[r2SCAN] Sc₃VN₄ in P2/c: density of states within about 0.4 eV of the Fermi energy = 0.284 states/eV per atom, maximum local spin moment = 1.441 μ_B
[BEEF-vdW] PdHgIn₄ in R3̄m: density of states within about 0.4 eV of the Fermi energy = 0.367 states/eV per atom